Q: What does a collision-limit estimate on PBE0-D3(BJ) give for the gas-phase reaction TaCl3(NMe2)2 → TaCl3(NMe2) + NMe2 (remark: not checked against measurements)?
A: The log10 of the upper limit to the high-pressure-limit rate constant (s⁻¹) at 400 °C is -2.5.

Q: What does a collision-limit estimate on PBE0-D3(BJ) give for the gas-phase reaction Hf(NEtMe)(OMe)3 → Hf(OMe)3 + NEtMe (remark: not checked against measurements)?
A: The log10 of the upper limit to the high-pressure-limit rate constant (s⁻¹) at 200 °C is -19.1, the log10 of the upper limit to the high-pressure-limit rate constant (s⁻¹) at 300 °C is -12.2 and the log10 of the upper limit to the high-pressure-limit rate constant (s⁻¹) at 400 °C is -7.4.

Task: estimate the result of a collision-limit estimate on CCSD(T)//PBE0-D3(BJ) for the gas-phase reaction VCl3(OtBu) → VCl3 + OtBu (remark: not checked against measurements; the program warned about an electronic state).
Answer: log10 of the upper limit to the high-pressure-limit rate constant (s⁻¹) at 200 °C -19.8, log10 of the upper limit to the high-pressure-limit rate constant (s⁻¹) at 300 °C -13.0 and log10 of the upper limit to the high-pressure-limit rate constant (s⁻¹) at 400 °C -8.2

Task: estimate the result of a collision-limit estimate on PBE0-D3(BJ) for the gas-phase reaction Sr(NEt2)2 → Sr(NEt2) + NEt2 (remark: not checked against measurements).
Answer: log10 of the upper limit to the high-pressure-limit rate constant (s⁻¹) at 400 °C -0.3

Task: estimate the result of a collision-limit estimate on r2SCAN-D4//PBE0-D3(BJ) for the gas-phase reaction Cr(CO)5(PH3) → Cr(CO)5 + PH3 (remark: not checked against measurements).
Answer: log10 of the upper limit to the high-pressure-limit rate constant (s⁻¹) at 200 °C 1.2, log10 of the upper limit to the high-pressure-limit rate constant (s⁻¹) at 300 °C 4.1 and log10 of the upper limit to the high-pressure-limit rate constant (s⁻¹) at 400 °C 6.1

Q: What does a collision-limit estimate on ωB97M(2)//PBE0-D3(BJ) give for the gas-phase reaction Cu(acac)(PF3) → Cu(acac) + PF3 (acac: acetylacetonato) (remark: not checked against measurements)?
A: The log10 of the upper limit to the high-pressure-limit rate constant (s⁻¹) at 200 °C is 1.1, the log10 of the upper limit to the high-pressure-limit rate constant (s⁻¹) at 300 °C is 4.1 and the log10 of the upper limit to the high-pressure-limit rate constant (s⁻¹) at 400 °C is 6.2.

Q: What does a collision-limit estimate on ωB97M-V//PBE0-D3(BJ) give for the gas-phase reaction Mo(Me-amd)3 → Mo(Me-amd)2 + Me-amd (Me-amd: N,N'-dimethylacetamidinato) (remark: not checked against measurements)?
A: The log10 of the upper limit to the high-pressure-limit rate constant (s⁻¹) at 200 °C is -18.1, the log10 of the upper limit to the high-pressure-limit rate constant (s⁻¹) at 300 °C is -11.3 and the log10 of the upper limit to the high-pressure-limit rate constant (s⁻¹) at 400 °C is -6.6.

Task: estimate the result of a collision-limit estimate on CCSD(T)//PBE0-D3(BJ) for the gas-phase reaction [ZnMeCl]2 → 2 ZnMeCl (remark: not checked against measurements).
Answer: log10 of the upper limit to the high-pressure-limit rate constant (s⁻¹) at 200 °C 9.0, log10 of the upper limit to the high-pressure-limit rate constant (s⁻¹) at 300 °C 10.4 and log10 of the upper limit to the high-pressure-limit rate constant (s⁻¹) at 400 °C 11.3